First-principles data

HSE06 on r2SCAN geometries run on amorphous In-Ga-Zn-O (In:Ga:Zn = 2:1:2), O atom (bonded to 3 In and 1 Zn; 3.44 Å from the defect) at interstitial H (charge +1; as a hydroxyl; nearest metals In at 2.5 Å, In at 2.7 Å, In at 2.8 Å, Zn at 2.8 Å and In at 2.9 Å) (remark: such values missed their lab check; a learned potential made the glass; includes a lasting rearrangement of the glass) finished: ¹⁷O NMR quadrupolar coupling parameter C_Q = 1.79 MHz
HSE06 on r2SCAN geometries run on amorphous InGaZnO4 of low density (5.24 g/cm³), O atom (bonded to 2 In and 1 Ga; 3.93 Å from the defect) at an O vacancy (charge 0; the missing O was bonded to 2 Ga and 1 Zn; nearest metals Zn at 1.5 Å, Ga at 1.5 Å, Ga at 2.6 Å, In at 3.3 Å and In at 3.8 Å) (remark: such values missed their lab check; a learned potential made the glass; includes a lasting rearrangement of the glass) finished: ¹⁷O NMR quadrupolar coupling parameter C_Q = 5.79 MHz
r2SCAN with semicore states run on amorphous Ga2O3, O atom (bonded to 4 Ga at 1.97 to 2.24 Å), defect-free, quenched sample 2 (remark: such values missed their lab check; a learned potential made the glass) finished: ¹⁷O NMR quadrupolar coupling parameter C_Q = 2.99 MHz
r2SCAN with semicore states run on amorphous In-Ga-Zn oxide (In:Ga:Zn = 1:4:1), O atom (bonded to 1 In and 3 Ga at 1.87 to 2.62 Å), defect-free, quenched sample 2 (remark: such values missed their lab check; a learned potential made the glass) finished: ¹⁷O NMR quadrupolar coupling parameter C_Q = 4.26 MHz
r2SCAN with semicore states run on amorphous In-Ga-Zn-O (In:Ga:Zn = 3:1:2), O atom (bonded to 1 In and 2 Ga at 1.86 to 2.17 Å), quenched structure 1, no defects (remark: such values missed their lab check; a learned potential made the glass) finished: ¹⁷O NMR quadrupolar coupling parameter C_Q = 6.40 MHz
HSE06 on r2SCAN geometries run on amorphous In-Ga oxide (In:Ga = 1:2), O atom (bonded to 3 Ga; 2.81 Å from the defect) at an O vacancy holding two H (charge 0; as two H on metals; the missing O was bonded to 1 In and 2 Ga; nearest metals Ga at 1.9 Å, In at 2.4 Å, In at 3.1 Å, Ga at 3.3 Å and Ga at 3.4 Å) (remark: such values missed their lab check; a learned potential made the glass; includes a lasting rearrangement of the glass) finished: ¹⁷O NMR quadrupolar coupling parameter C_Q = 6.42 MHz
HSE06 on r2SCAN geometries run on amorphous In-Ga mixed oxide with a molar In-to-Ga ratio of 2:1, O atom (bonded to 4 In; 3.10 Å from the defect) at interstitial H (charge -1; as H on metal; nearest metals In at 1.9 Å, In at 1.9 Å, In at 2.8 Å, In at 3.0 Å and In at 3.3 Å) (remark: such values missed their lab check; a learned potential made the glass; usually not the lowest form at this charge; includes a lasting rearrangement of the glass) finished: ¹⁷O NMR quadrupolar coupling parameter C_Q = -2.60 MHz
r2SCAN run on amorphous In-Ga-Zn-O (In:Ga:Zn = 2:2:1), O atom (bonded to 1 In, 1 Ga and 1 Zn at 1.82 to 2.08 Å), quenched structure 5, no defects (remark: such values missed their lab check; a learned potential made the glass) finished: ¹⁷O NMR quadrupolar coupling parameter C_Q = 4.95 MHz, EFG asymmetry parameter η = 0.64
LAK on r2SCAN geometries run on amorphous In-Ga-Zn-O (In:Ga:Zn = 1:1:4), O atom (of a hydroxyl; neighbours Zn at 2.02 Å (which has 4 O), In at 2.10 Å (4 O), Zn at 2.34 Å (5 O); H at 1.009 Å; 1.01 Å from the defect) at interstitial H (charge -1; as a hydroxyl; nearest metals In at 2.5 Å, Zn at 2.7 Å, Zn at 2.7 Å, Zn at 2.7 Å and Zn at 2.7 Å) (remark: such values missed their lab check; a learned potential made the glass; metals trap two of the electrons, and in HSE06 such forms are almost never as stable as charge +1; includes a lasting rearrangement of the glass; the sign means little, as η is near 1) finished: ¹⁷O NMR quadrupolar coupling parameter C_Q = -4.68 MHz, EFG asymmetry parameter η = 0.94
HSE06 on r2SCAN geometries run on amorphous In-Ga-Zn oxide (In:Ga:Zn = 4:2:3), O atom (bonded to 3 In and 1 Zn at 2.02 to 2.20 Å), defect-free, quenched sample 1 (remark: such values missed their lab check; a learned potential made the glass; the sign means little, as η is near 1) finished: ¹⁷O NMR quadrupolar coupling parameter C_Q = 3.10 MHz
r2SCAN run on amorphous In-Ga-Zn oxide (In:Ga:Zn = 1:3:2), O atom (bonded to 2 Ga and 2 Zn at 1.95 to 2.05 Å), defect-free, quenched sample 1 (remark: such values missed their lab check; a learned potential made the glass) finished: ¹⁷O NMR quadrupolar coupling parameter C_Q = -2.16 MHz, EFG asymmetry parameter η = 0.66
r2SCAN run on amorphous In-Ga-Zn-O (In:Ga:Zn = 2:1:1), O atom (bonded to 1 In, 1 Ga and 2 Zn; 3.15 Å from the defect) at an O vacancy holding one H (charge -1; as H on metal; the missing O was bonded to 1 In, 1 Ga and 1 Zn; nearest metals Zn at 1.9 Å, In at 2.2 Å, Ga at 2.4 Å, Ga at 3.0 Å and Ga at 3.4 Å) (remark: such values missed their lab check; a learned potential made the glass; metals trap two of the electrons, and in HSE06 such forms are almost never as stable as charge +1; includes a lasting rearrangement of the glass) finished: ¹⁷O NMR quadrupolar coupling parameter C_Q = -2.56 MHz, EFG asymmetry parameter η = 0.70
HSE06 on r2SCAN geometries run on amorphous In-Ga-Zn oxide (In:Ga:Zn = 2:3:1), O atom (bonded to 2 In and 1 Ga at 1.82 to 2.26 Å), defect-free, quenched sample 2 (remark: such values missed their lab check; a learned potential made the glass) finished: ¹⁷O NMR quadrupolar coupling parameter C_Q = -4.46 MHz
r2SCAN run on amorphous In-Ga oxide (In:Ga = 1:1), O atom (bonded to 2 In and 1 Ga; 3.20 Å from the defect) (the higher in coupling of 2 such) at an O vacancy (charge 0; the missing O was bonded to 2 In and 1 Ga; nearest metals In at 1.6 Å, In at 1.8 Å, Ga at 2.2 Å, Ga at 3.6 Å and Ga at 3.7 Å) (remark: such values missed their lab check; a learned potential made the glass) finished: ¹⁷O NMR quadrupolar coupling parameter C_Q = 6.20 MHz, EFG asymmetry parameter η = 0.27
r2SCAN run on amorphous In-Ga-Zn oxide (In:Ga:Zn = 10:1:1), O atom (bonded to 3 In and 1 Zn; 3.47 Å from the defect) at interstitial H (charge -1; as H on metal; nearest metals In at 1.9 Å, In at 2.2 Å, In at 2.6 Å, In at 3.2 Å and In at 3.3 Å) (remark: such values missed their lab check; a learned potential made the glass; usually not the lowest form at this charge) finished: ¹⁷O NMR quadrupolar coupling parameter C_Q = 3.15 MHz, EFG asymmetry parameter η = 0.60
r2SCAN run on amorphous In-Ga-Zn-O (In:Ga:Zn = 1:1:2), O atom (bonded to 2 In and 2 Zn; 2.91 Å from the defect) at interstitial H (charge -1; as a hydroxyl; nearest metals Zn at 2.3 Å, Zn at 2.3 Å, Ga at 2.5 Å, Ga at 2.8 Å and In at 3.0 Å) (remark: such values missed their lab check; a learned potential made the glass; metals trap two of the electrons, and in HSE06 such forms are almost never as stable as charge +1) finished: ¹⁷O NMR quadrupolar coupling parameter C_Q = -1.01 MHz, EFG asymmetry parameter η = 0.63